First-principles data

compound; space group; system; theory; remark; result
monoclinic hafnium(IV) oxide; #14; Ca–Cu complex (Ca_Hf–Cu_i), charge +2, spin 1/2, about C1 symmetry, nucleus: O with 2 Hf at 2.07 to 2.10 Å, 1 O at 2.30 Å and 1 Ca at 2.37 Å, with the most spin; HSE06; -; "a_iso(¹⁷O) -58.9 MHz; axial component of the ¹⁷O hyperfine tensor, (A∥ − A_iso)/2 -85.3 MHz; e²qQ/h for ¹⁷O -9.41 MHz; electric field gradient asymmetry parameter 0.40; atomic spin population (Voronoi partitioning) 0.541 electrons; integrated s spin density inside the atomic PAW sphere 0.011 electrons"
alpha-quartz SiO2; P3221; Al on Si's site next to interstitial Na, in its lowest form at each charge; DD-r2SCAN; not checked against measurements; "relaxation volume for q = +1, EF at the VBM 21.9 Å3; ΔV_rel (q = +1, EF = EC) 42.6 Å3"